a free-standing (101) film of 5 cation layers cut from tetragonal (P42/nmc) Hf0.5Zr0.5O2, indexed on a 3.6 × 3.6 × 5.2 Å cell, Hf and Zr in alternate planes, with 6 H2O taken up on each face per 45 Å² cell | LDA on r2SCAN+rVV10 geometries (remark: the same calculation in r2SCAN+rVV10 missed its lab check; the bare film is only metastable) | [E(slab + n H2O) − E(bare slab) − n E(H2O)]/n -1.362 eV
a free-standing (100) film of 6 cation layers cut from antipolar orthorhombic (Pbca) HfO2, indexed on a 10.0 × 5.2 × 5.0 Å cell, with 4 H2O taken up on each face per 26 Å² cell | r2SCAN+rVV10 (remark: this method missed its lab check; the bare film is only metastable) | [E(slab + n H2O) − E(bare slab) − n E(H2O)]/n -1.383 eV
substrate-free ZrO2 film with a thickness of 6 cation layers, cut parallel to the (010) plane of the polar Pca21 crystal, polar axis: c, surface substitution: one O by 2 F, substitutions per face: 2, cell area: 27 Å² | one-shot HSE06 on r2SCAN+rVV10 orbitals and geometries (remark: not checked against measurements; the bare film is only metastable; it may have no barrier to the lower form; only metastable) | E_sub per substitution of 2 F for one O on the pristine slab, using HF and producing H2O (negative when energetically favoured) -2.294 eV | Δ(E_vac − E_VBM) relative to the bare film (bulk VBM, mean of the two faces) 1.19 eV